| Crystal | Symmetry | System | Functional | Remark | Result |
|---|---|---|---|---|---|
| C₁₃H₁₂N₂O₂ | P1̄ | at 2 GPa | PET-OMat-S+D3(BJ) (machine-learned potential) | - | lowest optical phonon at the zone centre (negative if imaginary) 69.16 cm⁻¹ |
| VCu₃ | P6₃/mmc | - | HISS | not the ground state | lowest optical phonon at the zone centre (negative if imaginary) 90.70 cm⁻¹ |
| CaYPTe | R3m | - | SevenNet-0 (machine-learned potential) | - | lowest optical phonon at the zone centre (negative if imaginary) 98.98 cm⁻¹ |
| SrHfSe₃ | Amm2 | - | PBEsol | - | lowest optical phonon at the zone centre (negative if imaginary) -53.73 cm⁻¹; onset of strong absorption (10 per μm) 1.268 eV; reflectance at 589 nm 37.84 %; refractive index at 589 nm 3.589; extinction coefficient at 589 nm 1.428; refractive index at 193 nm 1.911 |
| Rb₂TeCl₄I₂ | I4/m | - | PBEsol | - | lowest optical phonon at the zone centre (negative if imaginary) 29.46 cm⁻¹; mean electronic relative permittivity 3.940; long-wavelength refractive index (mean over directions) 1.985; birefringence (extraordinary less ordinary index) 0.296 |
| V₃Cr₃RhGa | R3 | - | PET-OMat-S (machine-learned potential) | - | lowest optical phonon at the zone centre (negative if imaginary) 138.5 cm⁻¹ |
| Lu₂NO | R3̄m | - | SevenNet-l3i5 (machine-learned potential) | - | lowest optical phonon at the zone centre (negative if imaginary) 101.9 cm⁻¹ |
| Sn₃NO₄F₃ | R3 | - | SevenNet-l3i5 (machine-learned potential) | - | lowest optical phonon at the zone centre (negative if imaginary) 51.13 cm⁻¹ |